Computed values

Within r2SCAN-D4//ωB97X-D3(BJ), the gas-phase dissociative electron attachment e⁻ + CH2CHO → HCO + CH2⁻ (parent molecule: vinoxy radical) (remark: not checked against measurements) is found to have a 0 K thermochemical limit for the reaction of 3.61 eV.

Within B2GP-PLYP-D3(BJ)//ωB97X-D3(BJ), the gas-phase dissociative electron attachment e⁻ + SbCl2Br → SbCl2⁻ + Br (remark: not checked against measurements; a ground state's spin is unsure) is found to have a 0 K thermochemical limit for the reaction of 0.97 eV.

the gas-phase electron-impact dissociative ionization e + CH₂Cl₂ → CH₂Cl⁺ + Cl + 2e was studied in CCSD(T)//ωB97X-D3(BJ), where its 0 K thermochemical limit for the reaction equals 12.02 eV.

the gas-phase dissociative ionization e⁻ + RuCpMe(CO) → RuCpMe⁺ + CO + 2 e⁻ was studied in ωB97M-V//ωB97X-D3(BJ) (remark: not checked against measurements), where its 0 K thermochemical limit for the reaction equals 8.66 eV.

the electron-attachment-induced cleavage of vapor-phase SnOF₂ into neutral SnOF and the atomic fluorine anion was studied in PBE0-D3(BJ)//ωB97X-D3(BJ) (remark: not checked against measurements), where its 0 K thermochemical limit for the reaction equals 0.30 eV.

Within ωB97M-V//ωB97X-D3(BJ), dissociative electron ionisation of an isolated Ga(OH)₃ molecule into Ga(OH)₂⁺, neutral OH and 2 outgoing electrons (remark: not checked against measurements) is found to have a 0 K thermochemical limit for the reaction of 12.06 eV.

Within CCSD(T)//ωB97X-D3(BJ), the gas-phase dissociative ionization e⁻ + InCl(OEt) → In(OEt)⁺ + Cl + 2 e⁻ (remark: not checked against measurements) is found to have a 0 K thermochemical limit for the reaction of 10.28 eV.

the gas-phase dissociative electron attachment e⁻ + Zn(OH)(dmap) → Zn(OH) + dmap⁻ (dmap: 1-dimethylamino-2-propoxo) was studied in ωB97M-V//ωB97X-D3(BJ) (remark: not checked against measurements), where its 0 K thermochemical limit for the reaction equals 2.44 eV.

Within PBE0-D3(BJ)//ωB97X-D3(BJ), F⁺ fragment ion production via e⁻ + C₂F₅CN → CF₂CF₂CN + F⁺ + 2e⁻ in the gas phase (parent molecule: pentafluoropropionitrile) is found to have a 0 K thermochemical limit for the reaction of 22.57 eV.

the gas-phase dissociative ionization e⁻ + CF3CH2CH3 → CH3CH2CF2 + F⁺ + 2 e⁻ (parent molecule: 1,1,1-trifluoropropane) was studied in CCSD(T)//ωB97X-D3(BJ), where its 0 K thermochemical limit for the reaction equals 22.79 eV.

Within ωB97M-V//ωB97X-D3(BJ), the gas-phase dissociative electron attachment e⁻ + HfCp(NMe2) → Hf(NMe2) + Cp⁻ (remark: not checked against measurements; spin-contaminated) is found to have a 0 K thermochemical limit for the reaction of 2.40 eV.

the gas-phase ion-pair formation e⁻ + SiCpMe2 → SiMe2⁺ + Cp⁻ + e⁻ was studied in PBE0-D3(BJ)//ωB97X-D3(BJ) (remark: not checked against measurements), where its 0 K thermochemical limit for the reaction equals 7.99 eV.